Calculated properties

Calculations on an ordered monolayer of the phosphonic acid C8H19O3P (R-PO(OH)2 → RPO3H* + ½ H2, R = octyl) on unmodified titanium (0001) (4.49 molecules/nm², 1 per cell) with rev-vdW-DF2 (remark: not checked against measurements; r2SCAN+rVV10's magnetism here may be an artefact) yield a work function of the bare surface of 4.58 eV. Calculations on an ordered monolayer of the alkyne C12H5F17 (R-C≡CH → RCC* + ½ H2, R = 1H,1H,2H,2H-perfluorodecyl) on unmodified aluminum (111) (2.9 molecules/nm², 1 per cell) with optB88-vdW on rev-vdW-DF2 geometries (remark: not checked against measurements; noisy by about 0.05 eV) yield a work function of the bare surface of 4.20 eV. With rev-vdW-DF2, we obtain for an ordered monolayer of the carboxylic acid C7HF5O2 (R-COOH → RCOO* + ½ H2, R = pentafluorophenyl) on unmodified iridium (111) (3.14 molecules/nm², 2 per cell) (remark: not checked against measurements) a work function of the bare surface of 5.79 eV. With optB88-vdW on rev-vdW-DF2 geometries, we obtain for an ordered monolayer of the phosphonic acid C11H25O3P (R-PO(OH)2 → RPO3H* + ½ H2, R = undecyl) on unmodified nickel (111) (3.85 molecules/nm², 1 per cell) (remark: not checked against measurements; noisy by about 0.05 eV) a work function of the bare surface of 5.39 eV. Calculations on an ordered monolayer of the phosphonic acid C18H39O3P (R-PO(OH)2 → RPO3H* + ½ H2, R = octadecyl) on unmodified tungsten (110) (3.54 molecules/nm², 1 per cell) with optB88-vdW on rev-vdW-DF2 geometries (remark: not checked against measurements; noisy by about 0.05 eV) yield a work function of the bare surface of 5.05 eV. Calculations on an ordered monolayer of the alkyne C8H6 (R-C≡CH → RCC* + ½ H2, R = phenyl) on unmodified copper (100) (4.51 molecules/nm², 2 per cell) with optB88-vdW on rev-vdW-DF2 geometries (remark: not checked against measurements; noisy by about 0.05 eV) yield a work function of the bare surface of 4.83 eV. Calculations on an ordered monolayer of the thiol C11H25NS (R-SH → RS* + ½ H2, R = 11-aminoundecyl) on unmodified silver (111) (5.56 molecules/nm², 2 per cell) with rev-vdW-DF2 (remark: not checked against measurements) yield a work function of the bare surface of 4.77 eV. With r²SCAN+rVV10 on rev-vdW-DF2 geometries, we obtain for an ordered monolayer of the carboxylic acid C7H6O2 (R-COOH → RCOO* + ½ H2, R = phenyl) on unmodified tantalum (110) (4.35 molecules/nm², 2 per cell) (remark: not checked against measurements) a work function of the bare surface of 5.00 eV.